Task: estimate the WC result for the (10-10) facet of trigonal TiAl [P-3m1, No. 164] (5.1-Å-thick slab) (remark: doubtful: it includes the strain energy of another functional's geometry).
Answer: surface energy σ 1.6 J/m^2

Task: estimate the DFT-PBE result for the (010) facet of rhombohedral Sn<sub>4</sub>GeS<sub>3</sub>Te<sub>2</sub> [R3m, No. 160] (8.3-Å-thick slab) (remark: doubtful: it includes the strain energy of another functional's geometry).
Answer: surface energy σ 0.1 J/m^2

Task: estimate the revPBE result for the (11-20) facet of WC-type NbN (10.3-Å-thick slab) (remark: doubtful: it includes the strain energy of another functional's geometry).
Answer: surface energy σ 2.7 J/m^2

Task: estimate the DFT (r2SCAN) result for the (110) facet of Heusler TiFe<sub>2</sub>Sn [Fm-3m, No. 225] (4.2-Å-thick slab) (remark: doubtful: it includes the strain energy of another functional's geometry).
Answer: surface energy σ 1.5 J/m^2

Task: estimate the DFT-PBE result for the (010) facet of orthorhombic ordered NiGe<sub>0.5</sub>Si<sub>0.5</sub> [Pmc2<sub>1</sub>, No. 26] (11.5-Å-thick slab).
Answer: surface energy σ 1.9 J/m^2

Task: estimate the DFT-PBE result for the (11-20) facet of hexagonal AgZn<sub>3</sub> [P-6m2, No. 187] (4.3-Å-thick slab).
Answer: surface energy σ 0.9 J/m^2

Task: estimate the EAM (force field) result for the (010) facet of orthorhombic CoFe [Cmmm, No. 65] (16.2-Å-thick slab).
Answer: surface energy σ 1.8 J/m^2

Task: estimate the DFT-PBEsol result for the (11-20) facet of hexagonal CoNi [P-6m2, No. 187] (4.9-Å-thick slab).
Answer: surface energy σ 2.9 J/m^2

Task: estimate the LAK result for the (11-20) facet of rhombohedral ScInAl<sub>2</sub>N<sub>4</sub> [R-3m, No. 166] (7.7-Å-thick slab) (remark: doubtful: it includes the strain energy of another functional's geometry).
Answer: surface energy σ 2.4 J/m^2

Q: What does rev-vdW-DF2 give for the (001) surface of IrGe [Pnma] (9.4 Å film)?
A: The surface energy σ is 1.7 J/m^2.

Task: estimate the PET-OMAD-S (machine-learned potential) result for the (110) facet of B1 YN (8.6-Å-thick slab).
Answer: surface energy σ 2.4 J/m^2

Q: What does DFT-PBE give for the (10-10) facet of hexagonal ordered Mg<sub>0.5</sub>Zn<sub>0.5</sub>Se [P6<sub>3</sub>mc, No. 186] (7.2-Å-thick slab)?
A: The surface energy σ is 0.4 J/m^2.

Task: estimate the PET-OMat-S (machine-learned potential) result for the (10-10) facet of wurtzite AlN [P6<sub>3</sub>mc, No. 186] (10.8-Å-thick slab).
Answer: surface energy σ 2.2 J/m^2

Task: estimate the optB88-vdW result for the (100) facet of TiSi2-type TiGe<sub>2</sub> (3.8-Å-thick slab) (remark: doubtful: it includes the strain energy of another functional's geometry).
Answer: surface energy σ 1.4 J/m^2

Q: What does WC give for the (100) facet of β-Ga<sub>2</sub>O<sub>3</sub> [C2/m, No. 12] (6.1-Å-thick slab) (remark: doubtful: it includes the strain energy of another functional's geometry)?
A: The surface energy σ is 0.7 J/m^2.

Q: What does WC give for the (110) facet of L10 NiZn (9.6-Å-thick slab) (remark: doubtful: it includes the strain energy of another functional's geometry)?
A: The surface energy σ is 1.9 J/m^2.